First-principles data

According to BEEF-vdW, HfZrMn3Ge4 (space group Fmm2) (remark: doubtful: it includes the strain energy of another functional's geometry) has a ΔHf of -0.37 eV per atom. At the MACE-MPA-0 (machine-learned potential) level, Pd3O8 (space group No. 148) (remark: without LO-TO splitting) shows an ω_max(Γ) of 780 cm-1.